* rhombohedral B2 S4 Sr1 (R-3, no. 148): PBEsol+D3(BJ) calculated widest gap near the Fermi level 2.767 eV, calculated gap between filled and empty levels 2.767 eV
* tetragonal Ba1 H1 Se2 Y1 (P4/mmm, no. 123): DD-PBE0 calculated band gap 2.5 eV
* hexagonal diamond silicon, substitutional Li impurity, 1 of 48 replaced: hybrid DFT (HSE06) largest spin moment on one atom 0.063 μB
* hexagonal In3 Mg4 (P6<sub>3</sub>/m, no. 176): hybrid DFT (HSE06) density of states within about 0.4 eV of the Fermi level 0.359 states/eV per atom